Crystal	Space group	System	Method	Remark	Result
rutile titania	P42/mnm	Cl interstitial	DFT (r2SCAN)	the guest may have taken a host atom's site	chlorine Bader net charge at a total defect charge of +1 -0.57 e; chlorine Bader net charge at a total defect charge of -1 -0.60 e
wurtzite zinc(II) oxide	-	Cl interstitial	DFT (r2SCAN)	-	chlorine Bader net charge at a total defect charge of +1 0.08 e; chlorine Bader net charge at a total defect charge of 0 -0.50 e; chlorine Bader net charge at a total defect charge of -1 -0.67 e
1T-hafnium disulphide	-	Cl interstitial	r2SCAN+rVV10	-	chlorine Bader net charge at a total defect charge of -1 -0.61 e
hexagonal La2O3	P-3m1	interstitial Cl	DFT (r2SCAN)	this charge state isn't settled	chlorine Bader net charge at a total defect charge of -1 -0.72 e
GaAl7N8	Cm	Cl interstitial, ordered alloy	DFT (r2SCAN)	-	chlorine Bader net charge at a total defect charge of +1 -0.34 e; chlorine Bader net charge at a total defect charge of -1 -0.95 e
α-bismuth(III) telluride	-	Cl atom occupying a Te lattice site, 3a site, CN = 6 (Bi), d_avg = 3.27 Å	r2SCAN+rVV10	-	chlorine Bader net charge at a total defect charge of +1 -0.72 e
diamond-cubic germanium	-	Cl interstitial	DFT (r2SCAN)	-	chlorine Bader net charge at a total defect charge of +1 -0.64 e
t-zirconium dioxide	-	Cl atom occupying an O lattice site	DFT (r2SCAN)	-	chlorine Bader net charge at a total defect charge of +1 -0.69 e; chlorine Bader net charge at a total defect charge of -1 -0.70 e
2H-WS2	P63/mmc	interstitial Cl	r2SCAN+rVV10	-	chlorine Bader net charge at a total defect charge of +1 -0.18 e; chlorine Bader net charge at a total defect charge of -1 -0.49 e
Cl_N substitution in the TiN(001)/amorphous HfO2/TiN(001) sandwich containing 5.2 extra O per nm²	-	site in the electrode's interface layer (interface 1), CN(Hf) = 1, CN(Ti) = 5, 8.6×10¹³ cm⁻²	DFT-PBEsol	one site in one model; includes another atom's leaving its site	Bader partial charge of Cl -0.71 e